Simulation summary

TaNiSi in #216 (at 10 GPa) was studied in MACE-MPA-0 (machine-learned potential) (remark: without LO-TO splitting), where its top zone-centre optical mode equals 337 cm^-1.
Within LDA, Al5PAs4 in Imm2 is found to have a calculated band-gap energy of 1.32 eV.
SnPbGe2 in #26 (+1.6% biaxial strain in the (001) plane) was studied in r2SCAN+rVV10, where its N(E) within ~0.2 eV of E_F equals 0.069 states/eV per atom, its strain energy per atom equals 5.391 meV/atom and its mean biaxial stress (tension positive) equals 1.784 GPa.
Cu2InGaSe4 in #82 was studied in PBEsol, where its Hill shear modulus equals 25.87 GPa, its E_VRH equals 68.69 GPa, its ω_max(Γ) of the simulation cell equals 230.7 cm^-1, its energy relative to the composition-weighted average of CuGaSe2 and CuInSe2 in their I-42d forms equals 3.514 meV/atom, its Poisson's ratio (Hill) equals 0.328 and its longitudinal sound velocity v_l (polycrystalline) equals 4.204 km/s.
BaRuAs2 in #166 was studied in PBEsol, where its volume per atom equals 21.9 A^3/atom.
Ga5Al2As4Sb3 in #160 (-1.5% biaxial strain in the (10-10) plane) was studied in PBEsol, where its strain energy per atom equals 4.246 meV/atom and its mean biaxial stress (tension positive) equals -1.875 GPa.
Within r2SCAN, Sc2ZnGeN4 in #82 (+2.4% biaxial strain in the (110) plane) is found to have a c-axis length of 9.576 Å, a calculated density of 4.473 g/cm³, a mean NN distance of 1.967 Å, a d_min(N–first shell) of 1.891 Å, a maximum first-shell bond length around nitrogen of 2.135 Å and an out-of-plane strain ε_⊥ for the (110) orientation of -2.202 %.
Ga7As6Sb in #119 was studied in PBEsol, where its calculated band-gap energy equals 0.16 eV.
Within CHGNet 0.3.0 (machine-learned potential), MgCN2 in #166 (-0.5% uniaxial strain along [0001]) is found to have a strain energy per atom of 0.211 meV/atom and a σ (uniaxial, tension positive) of -1.066 GPa.
Within HSEsol, Ti4Bi2Sb5As in #38 (-2.4% biaxial strain in the (010) plane) is found to have a calculated band-gap energy of 0.00 eV.
Sc3In3Ga2N8 in #10 (-1.2% biaxial strain in the (010) plane) was studied in r2SCAN, where its unit-cell parameter a equals 5.415 Å, its lattice parameter b equals 6.422 Å, its c-axis length equals 5.478 Å, its calculated density equals 6.774 g/cm³, its mean NN distance equals 2.200 Å and its d_min(Sc–first shell) equals 2.203 Å.
RaPtBr6 in #166 was studied in r2SCAN, where its minimum optical phonon frequency ω_min at the Γ point (imaginary modes negative) equals -30.58 cm^-1.